Computed values

At the r2SCAN+rVV10 level, Ce2USe5 (Pnma) shows a conduction-band effective mass of 1.30 mₑ. At the r2SCAN meta-GGA level, Mg3Ag4Sn2 (C2/m) shows a reflectivity at 450 nm of 67 %, a reflectivity at 550 nm of 63 %, a reflectivity at 633 nm of 62 % and a reflectivity at 650 nm of 62 %. According to r2SCAN meta-GGA, TiNi7 (P-6m2) has a position of the reflectivity dip of 460 nm and a reflectivity at the dip wavelength of 59 %. At the r2SCAN meta-GGA level, magnesium molybdate (MgMoO4) (I4_1/amd) shows a conduction-band effective mass of 1.80 mₑ. At the r2SCAN+rVV10 level, C3H3CsN2O3S (P21/c) shows an E_f of -0.67 eV/atom. At the r2SCAN+rVV10 level, RbRuBrCl6 (P1) shows a net magnetic moment μ of 0.00 μB/atom. According to r2SCAN meta-GGA, Rh2Ir (I4/mmm) has a Fermi-level DOS projected onto Rh 4d orbitals (per eV per Rh atom) of 0.98 and a Fermi-level DOS projected onto Ir 5d orbitals (per eV per Ir atom) of 1.03. At the r2SCAN meta-GGA level, Sr6MgAg2 (Immm) shows a volume per atom of 40.1 Å3/atom. At the r2SCAN+U level, Sr2EuV2O8 (R-3m) shows a mean local plus induced spin moment per Eu atom of 6.99 μB. According to HSE06 hybrid DFT, ZnNiTe3O8 (C2) has a maximum absolute site-projected moment within Ni spheres of 1.72 μB. According to r2SCAN meta-GGA, Sr6Si2O (P2_1/c) has a volume per atom of 31.5 Å3/atom. At the r2SCAN+rVV10 level, Rb3Ac2BiSe6 (C2/m) shows a Bi–Se nearest-neighbor distance of 3.00 Å, an Ac–Se nearest-neighbor distance of 3.11 Å and a Rb–Se nearest-neighbor distance of 3.43 Å. At the r2SCAN+rVV10 level, C13H13ClN4O (P-1) shows a stiffness coefficient c44 of 9.6 GPa, a stiffness coefficient c55 of 5.5 GPa, a stiffness coefficient c66 of 8.8 GPa, a stiffness coefficient c14 of -2.7 GPa, a stiffness coefficient c15 of 2.0 GPa and a stiffness coefficient c16 of -6.4 GPa. At the r2SCAN meta-GGA level, La12Ni6In (Im-3) shows a Fermi-level density of states of 0.98 per eV per atom. At the r2SCAN meta-GGA level, Sc4SnSe3 (I4/mmm) shows a 3d-projected electron count per Sc site in the occupied bands of 1.9, a scandium 3d band centre (filled states only, Fermi level at zero) of -3.04 eV, a 5s-projected electron count per Sn site in the occupied bands of 1.4, a tin 5s band centre (filled states only, Fermi level at zero) of -8.10 eV, a 5p-projected electron count per Sn site in the occupied bands of 3.4 and a tin 5p band centre (filled states only, Fermi level at zero) of -2.34 eV. According to r2SCAN+rVV10, BaYGaS4 (P2_1/m) has a hole effective mass along b of 0.33 mₑ, a hole mass along an axis tilted 8° from [101] of 3.8 mₑ and a hole mass along an axis tilted 8° from [10−1] of 5.2 mₑ. At the r2SCAN+rVV10 shifted to the HSE06 gap level, Rb2CuBr3 (Pnma) shows a long-wavelength index of refraction of 1.74, a high-frequency relative permittivity of 3.03, an optical constant n at 589 nm of 1.78, a Δn (long-wavelength limit) of 0.028, a refractive-index anisotropy at 589 nm of 0.038 and an Abbe coefficient of 30. According to r2SCAN+rVV10, CsCeZnTe3 (Cmcm) has a volume per atom of 37.6 Å3/atom. At the r2SCAN meta-GGA level, Mg4Ag3Bi (R-3m) shows a N(E_F) with SOC of 0.28 per eV per atom. At the r2SCAN+rVV10 shifted to the HSE06 gap level, C20H15BrO3S (P2_1) shows a long-wavelength index of refraction of 1.83, a high-frequency relative permittivity of 3.35, an optical constant n at 589 nm of 1.89, a Δn (long-wavelength limit) of 0.286, a refractive-index anisotropy at 589 nm of 0.339 and an Abbe coefficient of 18. At the r2SCAN meta-GGA level, YbIn2P2 (R-3m) shows a solar absorptivity of the opaque material of 65 %, a visible light transmittance of a 10 nm film of 49 %, a width of the hyperbolic region of 0.00 eV and a mean imaginary dielectric constant ε₂ due to interband transitions at wavelengths of 800 to 2500 nm of 8.4. At the r2SCAN + SOC level, CrMnRu4Ga2 (P4/mmm) shows a magneto-crystalline anisotropy energy density K_MCA of 0.085 MJ/m³ and an E_MAE of 0.028 meV per magnetic atom. At the r2SCAN meta-GGA level, SrAg4Sn2 (P4_2/mnm) shows a bare conduction-electron plasma energy E_p of 4.20 eV, an unscreened plasma energy (minimum over polarisation directions) of 3.80 eV, a lowest volume plasmon energy E_p of 10.69 eV, a plasmonic figure of merit −ε′/ε″ at 633 nm of 0.24, a solar absorptivity of the opaque material of 37 % and a visible light transmittance of a 10 nm film of 27 %. According to r2SCAN meta-GGA, AgMgIrF6 (P-31c) has an average Bader charge of Ag of 0.85 e, an average Bader charge of Mg of 1.79 e, an average Bader charge of Ir of 1.70 e and an average Bader charge of F of -0.72 e.